Simulation summary

Task: estimate the ωB97M-V/C-PCM//B3LYP-D4 result for the aqueous oxidation of the Ge-Ge bond of GeH2-Ge on an edge of a ten-atom cage cut from germanium and capped with H, as on a (100) face (a cluster model of germanium) by H2O2 (3 further explicit waters, etchant at 1 mol/L, one-step oxidation) (remark: this method missed its lab check; the change with temperature is unreliable; B3LYP-D4 and ωB97M-V disagree, so the saddle may be misplaced; probably too high, as this functional overestimates saddles with a long O-O bond; ωB97M-V's barriers for Ge and SiGe are far above those from measured etch rates).
Answer: log10 of the pseudo-first-order Eyring rate constant per bond in s⁻¹ at 80 °C and 1 mol/L etchant -15.3

Task: estimate the LC-ωPBE-D3(BJ)/SMD//B3LYP-D4 result for Sn–O bond cleavage in SnF3-OSn(OH)3 (a cluster model of SnO2) by HCl in aqueous solution (3 additional explicit water molecules, 1 M preassociated etchant, incoming ligand binds to the metal first) (remark: this method missed its lab check; the change with temperature is unreliable; the metal has fewer neighbors than in many solids, so may react far more easily than its film; the metal may hold too few waters; ωB97M-V's barriers on metals are below measured ones; forms with a further bridge, which can be much lower, were left out).
Answer: log10(k_Eyring/s⁻¹) per bond at 80 °C with 1 mol/L pre-associated etchant 2.6

Task: estimate the r2SCAN-D4/SMD//B3LYP-D4 result for the aqueous cleavage of the Si-Si bond of SiH(OH)-Si on an edge of a ten-atom cage cut from silicon and capped with H, as on a (100) face (a cluster model of silicon) by acid hydrolysis with H3O⁺ (3 extra explicit H2O, [etchant] = 1 M, direct route, no adduct) (remark: this method missed its lab check; the change with temperature is unreliable; probably too high, as the hydronium must stay beside the bond).
Answer: log10 of the pseudo-first-order Eyring rate constant per bond in s⁻¹ at 80 °C and 1 mol/L etchant -8.7 and log10 of the pseudo-first-order Eyring rate constant per bond in s⁻¹ at 160 °C and 1 mol/L etchant -6.8

Task: estimate the PBE0-D3(BJ)/SMD//B3LYP-D4 result for Y-O bond breaking by H2O in the water-solvated Y(OH)2(H2O)-OY(OH)2(H2O) cluster model of Y2O3 (hydrolysis in pure water, 3 additional explicit water molecules) (remark: this method missed its lab check; the change with temperature is unreliable; the metal has fewer neighbors than in many solids, so may react far more easily than its film; the metal may hold too few waters; ωB97M-V's barriers on metals are below measured ones; forms with a further bridge, which can be much lower, were left out).
Answer: log10 k (Eyring, per bond, k in s⁻¹, 80 °C, pure water) 7.4 and log10 k (Eyring, per bond, k in s⁻¹, 160 °C, pure water) 8.2

Q: What does ωB97M-V/SMD//B3LYP-D4 give for Sc–O bond cleavage in ScF2(H2O)-OSc(OH)2(H2O) (a cluster model of Sc2O3) by HF in aqueous solution (explicit solvation by 3 further H2O, 1 mol dm⁻³ etchant, mechanism in which the metal first coordinates the new ligand) (remark: this method missed its lab check; the metal has fewer neighbors than in many solids, so may react far more easily than its film; the metal may hold too few waters; ωB97M-V's barriers on metals are below measured ones; forms with a further bridge, which can be much lower, were left out)?
A: The log10 of the pseudo-first-order Eyring rate constant per bond in s⁻¹ at 25 °C and 1 mol/L etchant is 4.3.

Q: What does ωB97M-V/C-PCM//B3LYP-D4 give for the SnF3-NHSn(OH)3 + H3PO4 reaction in water (Sn–N cleavage, cluster model of an oxidized Sn nitride surface) (explicit solvation by 3 further H2O, 1 mol dm⁻³ etchant, mechanism in which the metal first coordinates the new ligand) (remark: this method missed its lab check; the change with temperature is unreliable; the metal has fewer neighbors than in many solids, so may react far more easily than its film; the metal may hold too few waters; ωB97M-V's barriers on metals are below measured ones; forms with a further bridge, which can be much lower, were left out)?
A: The log10 of the pseudo-first-order Eyring rate constant per bond in s⁻¹ at 80 °C and 1 mol/L etchant is 0.8 and the log10 of the pseudo-first-order Eyring rate constant per bond in s⁻¹ at 160 °C and 1 mol/L etchant is 2.9.

Q: What does ωB97M-V/C-PCM//B3LYP-D4 give for the aqueous oxidation of the Si-Si bond of Si(SiH3)(OH)2-SiH3 (a cluster model of silicon) by Br2 (3 further explicit waters, etchant at 1 mol/L, one-step oxidation) (remark: this method missed its lab check; the change with temperature is unreliable)?
A: The log10 of the pseudo-first-order Eyring rate constant per bond in s⁻¹ at 80 °C and 1 mol/L etchant is 0.8.

Task: estimate the DLPNO-CCSD(T)/CBS//B3LYP-D4 plus ωB97M-V/SMD solvation result for the aqueous cleavage of the Si-Si bond of SiF3-SiH2CH3 (a cluster model of carbon-doped silicon) by OH⁻ (3 further explicit waters, etchant at 1 mol/L, associative path) (remark: this method missed its lab check; the change with temperature is unreliable).
Answer: log10 of the pseudo-first-order Eyring rate constant per bond in s⁻¹ at 80 °C and 1 mol/L etchant -1.5

Task: estimate the LC-ωPBE-D3(BJ)/SMD//B3LYP-D4 result for the aqueous cleavage of the Si-Ge bond of SiH(GeH3)2-GeH3 (a cluster model of SiGe) by F⁻ with NH4⁺ (3 further explicit waters, etchant at 1 mol/L, its parts already together, associative path) (remark: this method missed its lab check; the change with temperature is unreliable; ωB97M-V's barriers for Ge and SiGe are far above those from measured etch rates).
Answer: log10(k_Eyring/s⁻¹) per bond at 80 °C with 1 mol/L pre-associated etchant -4.8

Task: estimate the LC-ωPBE-D3(BJ)/SMD//B3LYP-D4 result for F⁻-induced Si–N bond scission in Si(NH2)3-NH2 (a cluster representing silicon nitride) in water (1 additional explicit water molecule(s), etchant 1 mol/L, associative pathway) (remark: this method missed its lab check; the change with temperature is unreliable; with so few waters the barrier may be far off; ωB97M-V's Si-N barriers are far below those from measured etch rates).
Answer: log10 of the pseudo-first-order Eyring rate constant per bond in s⁻¹ at 80 °C and 1 mol/L etchant 1.6

Task: estimate the ωB97M-V/C-PCM//B3LYP-D4 result for the aqueous cleavage of the Si-H bond of SiH2(OH)-H by OH⁻ (3 further explicit waters, etchant at 1 mol/L, associative path) (remark: this method missed its lab check; the change with temperature is unreliable).
Answer: log10 of the pseudo-first-order Eyring rate constant per bond in s⁻¹ at 80 °C and 1 mol/L etchant 4.3

Task: estimate the LC-ωPBE-D3(BJ)/SMD//B3LYP-D4 result for the oxidation of the Ge–Ge bond in the Ge model cluster Ge(GeH3)2(OH)-GeH3 by aqueous H2SO5 (extra explicit H2O: 3, etchant: 1 M and preassociated, oxidation: single-step) (remark: this method missed its lab check; the change with temperature is unreliable; B3LYP-D4 and ωB97M-V disagree, so the saddle may be misplaced; ωB97M-V's barriers for Ge and SiGe are far above those from measured etch rates).
Answer: log10(k_Eyring/s⁻¹) per bond at 80 °C with 1 mol/L pre-associated etchant -7.7 and log10(k_Eyring/s⁻¹) per bond at 130 °C with 1 mol/L pre-associated etchant -6.3

Task: estimate the ωB97M-V/C-PCM//B3LYP-D4 result for Si–N bond scission by N(CH3)4⁺/OH⁻ in water for the Si(NHSiH3)2(NH2)-NHSiH3 cluster model of silicon nitride (associative reaction path, 1 M etchant as a preformed complex, 3 added explicit waters) (remark: this method missed its lab check; the change with temperature is unreliable; ωB97M-V's Si-N barriers are far below those from measured etch rates).
Answer: log10(k_Eyring/s⁻¹) per bond at 80 °C with 1 mol/L pre-associated etchant 3.3

Task: estimate the r2SCAN-D4/SMD//B3LYP-D4 result for the cleavage of the Si-H bond of Si(CH3)3-H (a cluster model of hydrogen-rich SiC or SiCO) by HF2⁻ in aqueous solution (3 extra explicit H2O, [etchant] = 1 M, direct route, no adduct) (remark: this method missed its lab check; the change with temperature is unreliable).
Answer: log10 of the pseudo-first-order Eyring rate constant per bond in s⁻¹ at 80 °C and 1 mol/L etchant -1.4

Task: estimate the ωB97M-V/C-PCM//B3LYP-D4 result for reaction of aqueous OH⁻ with the SiF3–AsH2 cluster (As-doped Si model) breaking the Si–As bond (associative pathway, 3 additional explicit waters, etchant concentration 1 mol/L) (remark: this method missed its lab check; the change with temperature is unreliable).
Answer: log10 of the pseudo-first-order Eyring rate constant per bond in s⁻¹ at 80 °C and 1 mol/L etchant 4.3

Task: estimate the DLPNO-CCSD(T)/CBS//B3LYP-D4 plus ωB97M-V/SMD solvation result for the aqueous oxidation of the Si-Si bond of SiF3-SiH2BH3⁻ (a cluster model of boron-doped silicon) by HO2⁻ (3 additional explicit water molecules, 1 M etchant, stepwise oxidation) (remark: this method missed its lab check; the change with temperature is unreliable; continuum solvation is poor at so high a charge).
Answer: log10 of the pseudo-first-order Eyring rate constant per bond in s⁻¹ at 80 °C and 1 mol/L etchant 7.3